formula, system, theory, closest bonding distance of adsorbate Ru to surface Mo [Å], closest bonding distance of adsorbate C to surface Mo [Å], closest bonding distance of adsorbate O to surface Mo [Å], largest adsorption-induced change in C-O bond length [Å], largest adsorption-induced change in Ru-C bond length [Å], maximum adsorption-induced C–C bond length change [Å]
"tricarbonyl(1,3-cyclohexadiene)ruthenium adsorbed on bare Mo(110)", "coverage 0.89 per nm², intact", r2SCAN+rVV10, 2.74, 2.17, 2.15, 0.193, 0.114, -0.015